DFT results

At the DFT (r2SCAN) level, MgSc6S8 (Fm-3m, No. 225) shows an ε2^inter(3 eV) of 0.19 and an ε2^inter(5 eV) of 7.3. At the DFT (r2SCAN) level, Pd2AgAl3 (P4/mmm, No. 123) shows an ε2^inter(0.5 eV) of 33, an ε2^inter(0.75 eV) of 7.9, an ε2^inter(1 eV) of 3.9, an ε2^inter(1.25 eV) of 3.1, an ε2^inter(1.5 eV) of 2.9 and an ε2^inter(2 eV) of 12. According to DFT (r2SCAN), Ag5SeF4 (I4/m, No. 87) has an ε2^inter(0.5 eV) of 9.0, an ε2^inter(0.75 eV) of 1.6, an ε2^inter(1 eV) of 1.5, an ε2^inter(1.25 eV) of 6.2, an ε2^inter(1.5 eV) of 3.8 and an ε2^inter(2 eV) of 2.1. According to DFT (r2SCAN), Ca2Cu15Zn2 (R-3m) has an ε2^inter(3 eV) of 8.0 and an ε2^inter(5 eV) of 4.4.